Relaxed structures from a DFT study of CoH(PF3)4 adsorbed on Co/Si-terminated CoSi(100) precovered with 2.6 N(CH3)2 per nm²

They can include metastable forms and reference structures, such as a clean host or a free molecule. Learned potentials proposed many of the starting structures, and made any amorphous part.

A slab (C8Co65F12H25N4P4Si64), relaxed in rev-vdW-DF2 with the first 64 atoms held:
182
Lattice="12.4992 0 0 0 12.4992 0 0 0 30" pbc="T T F"
Co 0 2.219 6
Co 6.25 2.219 6
Co 3.125 5.344 6
Co 9.374 5.344 6
Co 0 8.469 6
Co 6.25 8.469 6
Co 3.125 11.594 6
Co 9.374 11.594 6
Si 0.983 0 6.055
Si 7.232 0 6.055
Si 4.107 3.125 6.055
Si 10.357 3.125 6.055
Si 0.983 6.25 6.055
Si 7.232 6.25 6.055
Si 4.107 9.374 6.055
Si 10.357 9.374 6.055
Si 4.687 0.58 6.874
Si 10.937 0.58 6.874
Co 2.468 1.562 6.929
Co 8.718 1.562 6.929
Si 1.562 3.704 6.874
Si 7.812 3.704 6.874
Co 5.593 4.687 6.929
Co 11.842 4.687 6.929
Si 4.687 6.829 6.874
Si 10.937 6.829 6.874
Co 2.468 7.812 6.929
Co 8.718 7.812 6.929
Si 1.562 9.954 6.874
Si 7.812 9.954 6.874
Co 5.593 10.937 6.929
Co 11.842 10.937 6.929
Co 4.687 2.468 8.21
Co 10.937 2.468 8.21
Co 1.562 5.593 8.21
Co 7.812 5.593 8.21
Co 4.687 8.718 8.21
Co 10.937 8.718 8.21
Co 1.562 11.842 8.21
Co 7.812 11.842 8.21
Si 0.58 1.562 8.264
Si 6.829 1.562 8.264
Si 3.704 4.687 8.264
Si 9.954 4.687 8.264
Si 0.58 7.812 8.264
Si 6.829 7.812 8.264
Si 3.704 10.937 8.264
Si 9.954 10.937 8.264
Co 5.344 0 9.139
Co 11.594 0 9.139
Si 3.125 0.983 9.084
Si 9.374 0.983 9.084
Co 2.219 3.125 9.139
Co 8.469 3.125 9.139
Si 0 4.107 9.084
Si 6.25 4.107 9.084
Co 5.344 6.25 9.139
Co 11.594 6.25 9.139
Si 3.125 7.232 9.084
Si 9.374 7.232 9.084
Co 2.219 9.374 9.139
Co 8.469 9.374 9.139
Si 0 10.357 9.084
Si 6.25 10.357 9.084
Co 0.016 2.225 10.412
Co 6.259 2.214 10.428
Co 3.138 5.339 10.43
Co 9.39 5.344 10.419
Co 0.012 8.465 10.429
Co 6.272 8.47 10.427
Co 3.139 11.592 10.414
Co 9.384 11.596 10.42
Si 0.977 0.001 10.482
Si 7.234 -0.001 10.5
Si 4.108 3.124 10.494
Si 10.355 3.116 10.48
Si 0.981 6.246 10.49
Si 7.239 6.244 10.498
Si 4.116 9.37 10.479
Si 10.363 9.365 10.483
Si 4.7 0.563 11.326
Si 10.95 0.56 11.3
Co 2.479 1.532 11.309
Si 1.567 3.691 11.307
Si 7.819 3.701 11.319
Co 5.614 4.669 11.317
Co 11.856 4.671 11.314
Si 4.7 6.815 11.308
Si 10.945 6.808 11.345
Co 2.484 7.775 11.306
Co 8.735 7.783 11.31
Si 1.56 9.928 11.291
Si 7.826 9.947 11.29
Co 5.618 10.914 11.348
Co 11.861 10.905 11.333
Co 8.725 1.543 11.356
Co 4.721 2.491 12.61
Co 10.958 2.457 12.573
Co 1.596 5.611 12.613
Co 7.883 5.646 12.634
Co 4.732 8.729 12.584
Co 10.975 8.736 12.592
Co 1.583 11.843 12.57
Co 7.837 11.863 12.623
Si 3.693 10.939 12.714
Si 0.585 1.54 12.836
Si 6.819 1.535 12.774
Si 9.975 4.637 12.752
Si 9.958 10.941 12.754
Si 3.732 4.667 12.856
Si 0.589 7.778 12.861
Si 6.863 7.806 12.87
Co 2.205 3.064 13.408
Co 5.328 6.203 13.445
Co 2.219 9.323 13.381
Co 8.483 9.339 13.382
Co 11.578 12.457 13.449
Si 3.203 0.936 13.47
Co 8.433 3.111 13.499
Si 0.085 4.038 13.48
Si 6.341 4.091 13.481
Co 11.583 6.119 13.524
Si 3.214 7.199 13.453
Si 6.341 10.243 13.532
Co 5.293 12.437 13.535
Si 9.464 0.911 13.591
Si 9.446 7.236 13.574
Si 0.097 10.294 13.589
N 8.934 1.867 15.102
N 10.385 6.662 15.083
H 3.668 10.188 15.142
N 5.677 10.922 15.105
N 12.021 11.265 15.095
H 11.424 8.481 15.335
H 6.949 1.163 15.394
H 10.923 2.576 15.393
H 9.257 4.888 15.357
H 10.093 10.418 15.377
H 1.497 11.998 15.35
H 7.661 11.457 15.621
C 4.504 10.405 15.827
C 10.966 7.699 15.948
C 7.781 1.591 15.969
C 10.052 2.265 15.982
C 9.818 5.624 15.951
C 10.88 10.93 15.954
C 0.601 11.798 15.95
C 6.743 11.107 16.108
H 3.968 5.132 16.262
H 0.277 0.244 16.421
H 7.438 2.53 16.428
F 1.135 5.756 16.447
H 4.753 9.468 16.359
H 10.453 11.852 16.383
F 2.338 2.652 16.521
H 10.632 5.116 16.494
F 6.03 7.046 16.502
H 10.341 1.421 16.635
F 4.684 2.26 16.607
H 9.732 3.092 16.632
H 11.734 7.252 16.596
H 10.18 8.143 16.588
H 6.953 10.144 16.612
H 4.168 11.158 16.561
H 9.131 6.081 16.685
H 0.853 11.071 16.747
H 8.066 0.893 16.777
F 2.429 7.728 16.775
H 11.196 10.28 16.789
H 6.423 11.835 16.871
F 6.911 4.888 16.962
P 3.588 3.084 17.384
P 2.254 6.294 17.416
P 5.784 5.853 17.506
Co 3.891 5.09 17.771
F 3.373 2.063 18.579
F 1.305 6.73 18.613
F 6.603 6.445 18.729
P 3.84 5.047 19.845
F 4.933 4.222 20.622
F 2.567 4.475 20.573
F 3.97 6.397 20.643

A slab (C8Co65F12H25N4P4Si64), relaxed in rev-vdW-DF2 with the first 64 atoms held:
182
Lattice="12.4992 0 0 0 12.4992 0 0 0 30" pbc="T T F"
Co 0 2.219 6
Co 6.25 2.219 6
Co 3.125 5.344 6
Co 9.374 5.344 6
Co 0 8.469 6
Co 6.25 8.469 6
Co 3.125 11.594 6
Co 9.374 11.594 6
Si 0.983 0 6.055
Si 7.232 0 6.055
Si 4.107 3.125 6.055
Si 10.357 3.125 6.055
Si 0.983 6.25 6.055
Si 7.232 6.25 6.055
Si 4.107 9.374 6.055
Si 10.357 9.374 6.055
Si 4.687 0.58 6.874
Si 10.937 0.58 6.874
Co 2.468 1.562 6.929
Co 8.718 1.562 6.929
Si 1.562 3.704 6.874
Si 7.812 3.704 6.874
Co 5.593 4.687 6.929
Co 11.842 4.687 6.929
Si 4.687 6.829 6.874
Si 10.937 6.829 6.874
Co 2.468 7.812 6.929
Co 8.718 7.812 6.929
Si 1.562 9.954 6.874
Si 7.812 9.954 6.874
Co 5.593 10.937 6.929
Co 11.842 10.937 6.929
Co 4.687 2.468 8.21
Co 10.937 2.468 8.21
Co 1.562 5.593 8.21
Co 7.812 5.593 8.21
Co 4.687 8.718 8.21
Co 10.937 8.718 8.21
Co 1.562 11.842 8.21
Co 7.812 11.842 8.21
Si 0.58 1.562 8.264
Si 6.829 1.562 8.264
Si 3.704 4.687 8.264
Si 9.954 4.687 8.264
Si 0.58 7.812 8.264
Si 6.829 7.812 8.264
Si 3.704 10.937 8.264
Si 9.954 10.937 8.264
Co 5.344 0 9.139
Co 11.594 0 9.139
Si 3.125 0.983 9.084
Si 9.374 0.983 9.084
Co 2.219 3.125 9.139
Co 8.469 3.125 9.139
Si 0 4.107 9.084
Si 6.25 4.107 9.084
Co 5.344 6.25 9.139
Co 11.594 6.25 9.139
Si 3.125 7.232 9.084
Si 9.374 7.232 9.084
Co 2.219 9.374 9.139
Co 8.469 9.374 9.139
Si 0 10.357 9.084
Si 6.25 10.357 9.084
Co 0.014 2.215 10.418
Co 6.256 2.217 10.426
Co 3.131 5.342 10.426
Co 9.388 5.34 10.418
Co 0.006 8.467 10.426
Co 6.264 8.465 10.417
Co 3.139 11.59 10.418
Co 9.381 11.592 10.426
Si 4.111 3.121 10.49
Si 10.355 3.115 10.49
Si 0.986 6.247 10.491
Si 7.231 6.24 10.491
Si 4.106 9.366 10.489
Si 10.36 9.371 10.492
Si 0.981 12.49 10.49
Si 7.236 12.495 10.49
Si 4.68 0.572 11.302
Si 10.96 0.557 11.31
Co 2.481 1.534 11.308
Co 8.743 1.53 11.347
Si 1.557 3.697 11.3
Si 7.834 3.681 11.311
Co 5.618 4.655 11.346
Co 11.854 4.66 11.306
Si 4.71 6.807 11.308
Si 10.929 6.823 11.301
Co 2.493 7.78 11.346
Co 8.73 7.785 11.308
Si 1.584 9.931 11.309
Si 7.806 9.946 11.303
Co 5.606 10.909 11.308
Co 11.867 10.904 11.347
Co 4.728 2.51 12.622
Co 10.967 2.463 12.593
Co 1.604 5.637 12.623
Co 7.841 5.585 12.593
Co 4.72 8.712 12.589
Co 10.978 8.761 12.625
Co 1.594 11.836 12.592
Co 7.853 11.884 12.622
Si 6.823 1.557 12.737
Si 3.699 4.683 12.735
Si 0.575 7.809 12.739
Si 9.949 10.931 12.74
Si 0.589 1.52 12.835
Si 9.962 4.645 12.836
Si 6.839 7.771 12.835
Si 3.715 10.897 12.833
Co 2.196 3.073 13.399
Si 0.09 4.064 13.443
Co 11.569 6.196 13.397
Co 8.445 9.322 13.404
Co 5.32 12.447 13.402
Si 3.214 0.941 13.456
Co 8.439 3.068 13.485
Co 5.318 6.194 13.479
Si 9.461 7.19 13.453
Co 2.194 9.32 13.48
Si 6.339 10.315 13.456
Co 11.567 12.443 13.481
Si 9.489 0.916 13.609
Si 6.36 4.042 13.613
Si 3.245 7.17 13.608
Si 0.117 10.296 13.617
N 8.836 1.794 15.108
N 5.702 4.929 15.106
N 2.603 8.06 15.104
N 11.968 11.186 15.113
H 6.958 0.816 15.294
H 3.812 3.968 15.289
H 0.739 7.058 15.284
H 10.101 10.187 15.307
H 10.749 2.65 15.424
H 7.622 5.766 15.438
H 4.512 8.923 15.432
H 1.381 12.048 15.433
C 7.729 1.283 15.926
C 4.586 4.43 15.92
C 1.492 7.554 15.915
C 10.859 10.682 15.933
C 9.858 2.37 16.001
C 6.722 5.498 16.006
C 3.619 8.64 16.003
C 0.487 11.77 16.007
H 0.083 0.175 16.494
H 7.27 2.11 16.495
H 9.455 3.27 16.495
H 4.132 5.263 16.485
H 6.326 6.405 16.496
H 1.011 8.388 16.454
H 3.211 9.539 16.495
H 10.381 11.517 16.475
H 8.095 0.521 16.64
H 4.941 3.668 16.64
F 12.43 4.297 16.738
H 1.865 6.817 16.654
H 11.229 9.948 16.673
H 10.149 1.639 16.781
H 6.994 4.765 16.79
F 10.964 7.172 16.806
H 3.905 7.91 16.785
H 0.773 11.045 16.793
F 9.393 5.651 17.749
F 1.901 4.352 18.086
P 10.553 6.606 18.209
P 0.333 4.4 18.26
F 0.127 2.882 18.644
F 9.674 7.815 18.7
F 0.275 8.926 19.079
Co 12.012 5.855 19.479
F 2.175 7.534 19.452
P 0.634 7.559 19.794
H 0.543 5.304 20.409
P 10.807 5.215 21.027
F 9.237 5.392 20.975
F 0.767 8.116 21.265
F 10.842 3.689 21.426
F 11.048 5.807 22.468

A slab (C8Co65F12H25N4P4Si64), relaxed in rev-vdW-DF2 with the first 64 atoms held:
182
Lattice="12.4992 0 0 0 12.4992 0 0 0 30" pbc="T T F"
Co 0 2.219 6
Co 6.25 2.219 6
Co 3.125 5.344 6
Co 9.374 5.344 6
Co 0 8.469 6
Co 6.25 8.469 6
Co 3.125 11.594 6
Co 9.374 11.594 6
Si 0.983 0 6.055
Si 7.232 0 6.055
Si 4.107 3.125 6.055
Si 10.357 3.125 6.055
Si 0.983 6.25 6.055
Si 7.232 6.25 6.055
Si 4.107 9.374 6.055
Si 10.357 9.374 6.055
Si 4.687 0.58 6.874
Si 10.937 0.58 6.874
Co 2.468 1.562 6.929
Co 8.718 1.562 6.929
Si 1.562 3.704 6.874
Si 7.812 3.704 6.874
Co 5.593 4.687 6.929
Co 11.842 4.687 6.929
Si 4.687 6.829 6.874
Si 10.937 6.829 6.874
Co 2.468 7.812 6.929
Co 8.718 7.812 6.929
Si 1.562 9.954 6.874
Si 7.812 9.954 6.874
Co 5.593 10.937 6.929
Co 11.842 10.937 6.929
Co 4.687 2.468 8.21
Co 10.937 2.468 8.21
Co 1.562 5.593 8.21
Co 7.812 5.593 8.21
Co 4.687 8.718 8.21
Co 10.937 8.718 8.21
Co 1.562 11.842 8.21
Co 7.812 11.842 8.21
Si 0.58 1.562 8.264
Si 6.829 1.562 8.264
Si 3.704 4.687 8.264
Si 9.954 4.687 8.264
Si 0.58 7.812 8.264
Si 6.829 7.812 8.264
Si 3.704 10.937 8.264
Si 9.954 10.937 8.264
Co 5.344 0 9.139
Co 11.594 0 9.139
Si 3.125 0.983 9.084
Si 9.374 0.983 9.084
Co 2.219 3.125 9.139
Co 8.469 3.125 9.139
Si 0 4.107 9.084
Si 6.25 4.107 9.084
Co 5.344 6.25 9.139
Co 11.594 6.25 9.139
Si 3.125 7.232 9.084
Si 9.374 7.232 9.084
Co 2.219 9.374 9.139
Co 8.469 9.374 9.139
Si 0 10.357 9.084
Si 6.25 10.357 9.084
Co 0.013 2.22 10.425
Co 6.262 2.214 10.42
Co 3.132 5.339 10.428
Co 9.394 5.343 10.429
Co 0.008 8.466 10.433
Co 6.265 8.472 10.42
Co 3.137 11.598 10.413
Co 9.389 11.586 10.415
Si 0.974 0.004 10.487
Si 4.114 3.122 10.502
Si 10.356 3.119 10.484
Si 0.979 6.247 10.501
Si 7.24 6.236 10.473
Si 4.112 9.382 10.483
Si 10.362 9.361 10.506
Si 7.234 12.486 10.48
Si 4.697 0.581 11.321
Si 10.945 0.561 11.309
Co 2.489 1.546 11.309
Co 8.733 1.54 11.309
Si 1.571 3.701 11.304
Si 7.811 3.671 11.337
Co 5.6 4.663 11.311
Co 11.856 4.651 11.314
Si 4.686 6.824 11.29
Si 10.951 6.814 11.315
Co 2.486 7.781 11.305
Co 8.751 7.777 11.335
Si 1.559 9.933 11.291
Si 7.836 9.932 11.308
Co 5.613 10.922 11.343
Co 11.852 10.901 11.361
Co 4.767 2.525 12.643
Co 10.957 2.481 12.604
Co 1.61 5.618 12.627
Co 7.835 5.587 12.57
Co 10.966 8.72 12.643
Co 4.735 8.765 12.598
Co 7.829 11.834 12.591
Co 1.586 11.851 12.569
Si 6.843 1.495 12.746
Si 6.84 7.819 12.705
Si 3.7 10.956 12.729
Si 0.6 1.549 12.834
Si 9.948 4.639 12.832
Si 9.94 10.907 12.77
Si 3.745 4.683 12.871
Si 0.594 7.798 12.885
Co 2.207 3.086 13.418
Co 5.351 6.233 13.391
Co 11.568 6.173 13.412
Co 2.227 9.332 13.376
Si 9.454 0.91 13.489
Si 3.213 0.971 13.468
Co 8.453 2.973 13.512
Si 0.089 4.054 13.458
Si 3.232 7.213 13.452
Co 8.458 9.305 13.483
Co 5.284 12.466 13.521
Co 11.575 12.485 13.475
Si 6.336 4.122 13.602
Si 9.414 7.119 13.568
Si 0.104 10.284 13.589
Si 6.355 10.275 13.58
N 7.289 3.474 15.094
N 8.723 7.93 15.108
N 5.702 11.114 15.1
N 12.1 11.301 15.079
H 6.732 7.151 15.166
H 3.804 10.155 15.245
H 6.096 1.736 15.33
H 1.62 11.93 15.291
H 8.424 5.234 15.374
H 10.107 10.665 15.421
H 7.601 11.978 15.493
H 10.708 8.42 15.661
C 7.476 7.627 15.827
C 6.701 2.425 15.937
C 4.571 10.608 15.893
C 0.728 11.77 15.909
C 8.064 4.38 15.957
C 10.961 11.076 15.975
C 6.745 11.564 16.041
C 9.745 8.188 16.133
H 7.038 8.56 16.221
H 2.155 5.124 16.321
H 0.456 0.221 16.394
H 7.506 1.86 16.436
H 8.937 3.841 16.365
H 10.657 12.039 16.423
F 11.838 5.741 16.491
F 0.701 7.696 16.533
H 4.114 11.44 16.458
F 4.995 5.26 16.555
H 4.913 9.838 16.607
F 2.945 2.346 16.726
H 6.048 2.876 16.707
H 7.669 6.952 16.678
H 7.092 10.72 16.668
H 0.959 11.02 16.69
H 6.33 12.334 16.711
F 0.583 2.651 16.804
H 7.445 4.734 16.8
H 9.86 7.294 16.771
H 9.436 9.025 16.779
H 11.241 10.386 16.791
F 4.131 7.442 16.913
P 0.496 6.37 17.363
P 3.991 5.994 17.526
P 1.875 3.16 17.551
Co 2.119 5.19 17.825
F 12.085 6.985 18.508
F 4.991 6.196 18.742
F 1.79 2.184 18.798
P 2.035 5.275 19.895
F 0.737 4.772 20.629
F 2.173 6.669 20.611
F 3.096 4.48 20.74

A slab (C8Co65F12H25N4P4Si64), relaxed in rev-vdW-DF2 with the first 64 atoms held:
182
Lattice="12.4992 0 0 0 12.4992 0 0 0 30" pbc="T T F"
Co 0 2.219 6
Co 6.25 2.219 6
Co 3.125 5.344 6
Co 9.374 5.344 6
Co 0 8.469 6
Co 6.25 8.469 6
Co 3.125 11.594 6
Co 9.374 11.594 6
Si 0.983 0 6.055
Si 7.232 0 6.055
Si 4.107 3.125 6.055
Si 10.357 3.125 6.055
Si 0.983 6.25 6.055
Si 7.232 6.25 6.055
Si 4.107 9.374 6.055
Si 10.357 9.374 6.055
Si 4.687 0.58 6.874
Si 10.937 0.58 6.874
Co 2.468 1.562 6.929
Co 8.718 1.562 6.929
Si 1.562 3.704 6.874
Si 7.812 3.704 6.874
Co 5.593 4.687 6.929
Co 11.842 4.687 6.929
Si 4.687 6.829 6.874
Si 10.937 6.829 6.874
Co 2.468 7.812 6.929
Co 8.718 7.812 6.929
Si 1.562 9.954 6.874
Si 7.812 9.954 6.874
Co 5.593 10.937 6.929
Co 11.842 10.937 6.929
Co 4.687 2.468 8.21
Co 10.937 2.468 8.21
Co 1.562 5.593 8.21
Co 7.812 5.593 8.21
Co 4.687 8.718 8.21
Co 10.937 8.718 8.21
Co 1.562 11.842 8.21
Co 7.812 11.842 8.21
Si 0.58 1.562 8.264
Si 6.829 1.562 8.264
Si 3.704 4.687 8.264
Si 9.954 4.687 8.264
Si 0.58 7.812 8.264
Si 6.829 7.812 8.264
Si 3.704 10.937 8.264
Si 9.954 10.937 8.264
Co 5.344 0 9.139
Co 11.594 0 9.139
Si 3.125 0.983 9.084
Si 9.374 0.983 9.084
Co 2.219 3.125 9.139
Co 8.469 3.125 9.139
Si 0 4.107 9.084
Si 6.25 4.107 9.084
Co 5.344 6.25 9.139
Co 11.594 6.25 9.139
Si 3.125 7.232 9.084
Si 9.374 7.232 9.084
Co 2.219 9.374 9.139
Co 8.469 9.374 9.139
Si 0 10.357 9.084
Si 6.25 10.357 9.084
Co 0.014 2.216 10.418
Co 6.256 2.217 10.426
Co 3.131 5.342 10.426
Co 9.389 5.34 10.418
Co 0.006 8.467 10.427
Co 6.263 8.465 10.418
Co 3.139 11.59 10.418
Co 9.381 11.591 10.426
Si 4.111 3.121 10.491
Si 10.356 3.116 10.49
Si 0.986 6.246 10.491
Si 7.231 6.24 10.49
Si 4.106 9.366 10.49
Si 10.361 9.371 10.491
Si 0.981 12.49 10.49
Si 7.235 12.495 10.49
Si 4.68 0.572 11.302
Si 10.959 0.557 11.308
Co 2.481 1.535 11.309
Co 8.742 1.53 11.346
Si 1.555 3.697 11.303
Si 7.835 3.681 11.31
Co 5.618 4.655 11.346
Co 11.855 4.66 11.309
Si 4.708 6.807 11.308
Si 10.931 6.822 11.301
Co 2.492 7.78 11.346
Co 8.73 7.785 11.306
Si 1.584 9.931 11.31
Si 7.805 9.947 11.302
Co 5.605 10.909 11.309
Co 11.868 10.904 11.346
Co 4.728 2.511 12.623
Co 10.967 2.462 12.591
Co 1.603 5.636 12.623
Co 7.843 5.586 12.592
Co 4.717 8.711 12.591
Co 10.979 8.762 12.625
Co 1.594 11.836 12.591
Co 7.853 11.884 12.622
Si 6.824 1.557 12.737
Si 3.698 4.682 12.737
Si 0.575 7.808 12.739
Si 9.949 10.932 12.739
Si 0.589 1.523 12.833
Si 9.964 4.645 12.836
Si 6.838 7.771 12.832
Si 3.714 10.896 12.834
Co 2.195 3.073 13.403
Co 11.57 6.198 13.4
Si 9.464 7.189 13.446
Co 8.444 9.321 13.4
Co 5.32 12.447 13.402
Si 3.214 0.941 13.456
Co 8.441 3.068 13.482
Si 0.089 4.066 13.457
Co 5.314 6.195 13.478
Co 2.192 9.32 13.484
Si 6.338 10.315 13.456
Co 11.568 12.445 13.477
Si 9.49 0.916 13.608
Si 6.364 4.042 13.609
Si 3.239 7.169 13.613
Si 0.117 10.297 13.616
N 8.84 1.795 15.105
N 5.713 4.936 15.101
N 2.592 8.054 15.11
N 11.969 11.194 15.108
H 6.963 0.814 15.291
H 3.839 3.953 15.308
H 0.706 7.089 15.298
H 10.102 10.195 15.303
H 10.758 2.644 15.429
H 7.631 5.781 15.4
H 4.511 8.9 15.435
H 1.384 12.051 15.426
C 7.731 1.288 15.922
C 4.611 4.431 15.931
C 1.48 7.553 15.928
C 10.859 10.694 15.928
C 9.86 2.373 16
C 6.732 5.535 15.981
C 3.615 8.627 16.006
C 0.489 11.778 16
H 6.337 6.461 16.432
H 0.087 0.185 16.484
H 7.266 2.118 16.483
H 9.459 3.279 16.481
H 4.149 5.264 16.49
H 1.025 8.385 16.493
H 3.216 9.532 16.496
H 10.379 11.531 16.464
H 8.095 0.533 16.645
H 1.839 6.792 16.648
H 4.983 3.682 16.655
H 11.23 9.964 16.671
H 10.139 1.648 16.789
H 7.004 4.828 16.788
H 3.894 7.897 16.79
H 0.773 11.053 16.788
F 9.095 7.877 16.897
F 10.163 5.736 16.953
P 9.805 6.923 17.93
F 11.218 7.631 17.934
F 6.187 7.874 18.733
F 8.105 3.654 18.863
F 5.814 5.684 19.602
F 10.343 3.81 19.655
Co 8.87 6.592 19.746
H 8.829 8.083 19.709
P 6.825 6.886 19.785
P 8.957 4.525 19.857
F 6.174 7.522 21.074
F 8.527 3.82 21.195
F 11.217 7.988 21.281
P 9.949 7.065 21.441
F 10.602 5.946 22.346
F 9.241 7.888 22.584

A slab (C8Co65F12H25N4P4Si64), relaxed in rev-vdW-DF2 with the first 64 atoms held:
182
Lattice="12.4992 0 0 0 12.4992 0 0 0 30" pbc="T T F"
Co 0 2.219 6
Co 6.25 2.219 6
Co 3.125 5.344 6
Co 9.374 5.344 6
Co 0 8.469 6
Co 6.25 8.469 6
Co 3.125 11.594 6
Co 9.374 11.594 6
Si 0.983 0 6.055
Si 7.232 0 6.055
Si 4.107 3.125 6.055
Si 10.357 3.125 6.055
Si 0.983 6.25 6.055
Si 7.232 6.25 6.055
Si 4.107 9.374 6.055
Si 10.357 9.374 6.055
Si 4.687 0.58 6.874
Si 10.937 0.58 6.874
Co 2.468 1.562 6.929
Co 8.718 1.562 6.929
Si 1.562 3.704 6.874
Si 7.812 3.704 6.874
Co 5.593 4.687 6.929
Co 11.842 4.687 6.929
Si 4.687 6.829 6.874
Si 10.937 6.829 6.874
Co 2.468 7.812 6.929
Co 8.718 7.812 6.929
Si 1.562 9.954 6.874
Si 7.812 9.954 6.874
Co 5.593 10.937 6.929
Co 11.842 10.937 6.929
Co 4.687 2.468 8.21
Co 10.937 2.468 8.21
Co 1.562 5.593 8.21
Co 7.812 5.593 8.21
Co 4.687 8.718 8.21
Co 10.937 8.718 8.21
Co 1.562 11.842 8.21
Co 7.812 11.842 8.21
Si 0.58 1.562 8.264
Si 6.829 1.562 8.264
Si 3.704 4.687 8.264
Si 9.954 4.687 8.264
Si 0.58 7.812 8.264
Si 6.829 7.812 8.264
Si 3.704 10.937 8.264
Si 9.954 10.937 8.264
Co 5.344 0 9.139
Co 11.594 0 9.139
Si 3.125 0.983 9.084
Si 9.374 0.983 9.084
Co 2.219 3.125 9.139
Co 8.469 3.125 9.139
Si 0 4.107 9.084
Si 6.25 4.107 9.084
Co 5.344 6.25 9.139
Co 11.594 6.25 9.139
Si 3.125 7.232 9.084
Si 9.374 7.232 9.084
Co 2.219 9.374 9.139
Co 8.469 9.374 9.139
Si 0 10.357 9.084
Si 6.25 10.357 9.084
Co 0.015 2.215 10.418
Co 6.256 2.217 10.427
Co 3.132 5.342 10.426
Co 9.389 5.341 10.417
Co 0.007 8.467 10.426
Co 6.263 8.465 10.418
Co 3.139 11.589 10.419
Co 9.38 11.592 10.426
Si 4.111 3.121 10.492
Si 10.355 3.116 10.489
Si 0.987 6.246 10.49
Si 7.231 6.241 10.49
Si 4.106 9.365 10.491
Si 10.361 9.371 10.489
Si 0.981 12.489 10.49
Si 7.235 12.496 10.492
Si 4.683 0.573 11.301
Si 10.958 0.557 11.308
Co 2.481 1.534 11.307
Co 8.742 1.531 11.346
Si 1.556 3.697 11.3
Si 7.834 3.682 11.309
Co 5.618 4.655 11.347
Co 11.855 4.66 11.306
Si 4.71 6.807 11.309
Si 10.93 6.822 11.301
Co 2.493 7.779 11.348
Co 8.73 7.785 11.308
Si 1.587 9.931 11.311
Si 7.804 9.947 11.302
Co 5.606 10.909 11.309
Co 11.868 10.904 11.346
Co 4.73 2.512 12.626
Co 10.967 2.462 12.588
Co 1.603 5.634 12.622
Co 7.844 5.587 12.59
Co 4.718 8.712 12.594
Co 10.977 8.759 12.619
Co 1.592 11.836 12.594
Co 7.852 11.886 12.624
Si 6.826 1.56 12.742
Si 3.7 4.682 12.741
Si 0.574 7.807 12.737
Si 9.947 10.931 12.733
Si 0.585 1.519 12.828
Si 9.965 4.648 12.833
Si 6.839 7.772 12.834
Si 3.714 10.893 12.837
Si 3.217 0.935 13.444
Co 2.193 3.07 13.396
Co 11.57 6.198 13.402
Co 8.445 9.323 13.402
Co 5.322 12.447 13.401
Co 8.446 3.073 13.48
Si 0.086 4.066 13.451
Co 5.32 6.194 13.478
Si 9.464 7.191 13.455
Co 2.19 9.316 13.487
Si 6.339 10.316 13.459
Co 11.561 12.443 13.48
Si 9.489 0.92 13.61
Si 6.37 4.048 13.616
Si 3.242 7.166 13.612
Si 0.112 10.289 13.607
N 8.858 1.814 15.106
N 5.727 4.944 15.111
N 2.586 8.038 15.112
N 11.943 11.168 15.099
H 6.961 0.875 15.308
H 3.853 3.966 15.298
H 0.709 7.052 15.289
H 10.075 10.168 15.286
H 10.788 2.639 15.42
H 7.645 5.793 15.429
H 4.485 8.924 15.447
H 1.327 12.084 15.417
C 7.746 1.328 15.931
C 4.614 4.448 15.928
C 1.48 7.515 15.925
C 10.843 10.642 15.917
C 9.891 2.377 15.996
C 6.749 5.523 16.003
C 3.602 8.607 16.017
C 0.458 11.746 15.996
H 0.023 0.108 16.533
H 7.309 2.168 16.497
F 2.012 2.431 16.478
H 9.506 3.288 16.487
H 4.145 5.285 16.476
H 6.35 6.431 16.488
H 1.017 8.336 16.5
H 3.181 9.481 16.541
H 10.375 11.463 16.489
H 1.846 6.749 16.634
H 11.218 9.884 16.63
H 8.1 0.564 16.65
H 4.978 3.705 16.664
H 0.789 10.994 16.738
H 10.166 1.645 16.779
H 7.03 4.797 16.791
H 3.909 7.859 16.773
F 3.547 12.083 16.827
F 5.136 1.186 17.586
F 0.126 2.601 17.932
P 1.699 2.52 18.023
P 3.974 0.294 18.158
F 1.969 4.065 18.214
F 4.851 11.638 18.765
F 1.755 10.597 19.286
Co 2.539 1.187 19.362
F 12.365 12.033 19.515
P 1.407 12.032 19.857
H 1.534 1.838 20.254
F 5.345 1.767 20.755
P 3.778 1.967 20.816
F 3.766 3.526 21.059
F 1.274 11.632 21.377
F 3.559 1.526 22.314
